DFT results

Compound; Case; Functional; Remark; net GPC (Ru, 100 °C) [atoms/nm²]; net GPC (Ru, 200 °C) [atoms/nm²]; net GPC (Ru, 300 °C) [atoms/nm²]; net GPC (Ru, 400 °C) [atoms/nm²]
Ru thermal ALD process [RuCl₂(CO)₃]2/O₃ on Ru(0001); doses: 10 Pa for 2 s then 100 Pa for 10 s, with 5 s purges; a mean-field microkinetic model on rev-vdW-DF2 (worse than guessing on published processes); "this model missed its lab check; the model has no sink for the precursor's carbon, so any that stays limits growth; no growth of Ru, with solid RuO2 favoured; that may be false, as this functional puts deposition too far uphill"; 0.00; 0.00; 0.00; 0.00